Computed values

compound & symmetry & system & theory & remark & result \\
\hline
Pb$_3$Si$_4$C$_3$ & #160 & - & revTPSS & doubtful: it includes the strain energy of another functional's geometry & formation enthalpy 0.75 eV atom⁻¹ \\
CdZn2HgSe3Te & Cm & Cm order with 67% unlike pairs & DFT-PBEsol & - & cell volume per atom 26.7 A^3/atom \\
MoNi$_2$Ag & #123 & - & DFT-r2SCAN & - & formation enthalpy 0.14 eV atom⁻¹ \\
Al5PBi2Sb2 & I-4m2 & - & DFT-PBEsol & - & cell volume per atom 28.3 A^3/atom \\
MgLaPtIn$_3$ & #51 & - & DFT-r2SCAN & - & largest Mg–ligand distance in the first coordination shell 2.598 Å \\
B6AlPSb6 & Imm2 & - & DFT-HSE06 & - & computed lowest direct bandgap 1.474 eV; harmonic mean of the directional hole effective masses 0.211 m_0 \\
ZrNbO$_4$ & #166 & +2% axial strain along [0001] at fixed cross-section & WC & - & electronic density of states near the Fermi level (within about 0.2 eV) 1.063 states/eV per atom \\
NpOSe & #129 & +2.4% uniaxial strain parallel to [100] & DFT-HSE06 & doubtful: the cells may be in different spin or electronic states, so their differences needn't come from the stated change & largest on-site spin moment 3.100 Bohr magnetons \\
Pb$_3$Hg$_2$Zn$_3$S$_8$ & #156 & - & DFT-PBEsol & - & formation enthalpy -0.40 eV atom⁻¹ \\
BaMn$_2$F$_6$ & #162 & - & SCAN & - & largest on-site spin moment 4.618 Bohr magnetons \\
EuSrTi$_2$O$_6$ & #121 & pressurized to 6 GPa & PET-OMat-S (machine-learned potential) & - & cell volume per atom 11.8 A^3/atom \\
CsKLiSb & #11 & - & DFT-HSE06 & - & CBM effective mass 0.21 m_0 \\